Computed values

Crystal	Space group	experimental value	Theory	Result
Sc4GeTe4	C2/m	-	r²SCAN+rVV10, quasi-harmonic to first order	r2SCAN average linear TEC in the range 300–1000 K 12.4 ppm/K; αV BT (300 K, r²SCAN) 1.83 MPa/K; r2SCAN-calculated mean Grüneisen constant at 300 K 1.23; average linear CTE at 300 K (r2SCAN) 12.1 ppm/K; axial thermal expansivity along a at T = 300 K from r²SCAN 12.0 ppm/K; r2SCAN b-axis CTE at 300 K 12.4 ppm/K
rhombohedral antimony	-	Grüneisen parameter 0.92 (expansion), linear thermal expansion coefficient 10.8 10⁻⁶/K (rhombohedral, 273 to 373 K)	r²SCAN+rVV10, quasi-harmonic to first order	r2SCAN average linear TEC in the range 300–1000 K 11.8 ppm/K; αV BT (300 K, r²SCAN) 1.23 MPa/K; r2SCAN-calculated mean Grüneisen constant at 300 K 0.93; average linear thermal expansion coefficient at 300 K (dispersion-corrected r2SCAN) 11.87 ppm/K
BiSb (bismuth antimonide)	R3m, #160	-	r²SCAN+rVV10, quasi-harmonic to first order	r2SCAN average linear TEC in the range 300–1000 K 12.2 ppm/K; αV BT (300 K, r²SCAN) 1.20 MPa/K; thermodynamic Grüneisen parameter at 300 K calculated using r²SCAN with van der Waals interactions 0.981; average linear CTE at 300 K (r2SCAN) 12.2 ppm/K
monoclinic NbTe2	C2/m	-	r²SCAN+rVV10, quasi-harmonic to first order	r2SCAN average linear TEC in the range 300–1000 K 14.8 ppm/K; αV BT (300 K, r²SCAN) 1.53 MPa/K; r2SCAN-calculated mean Grüneisen constant at 300 K 1.02; average linear CTE at 300 K (r2SCAN) 14.4 ppm/K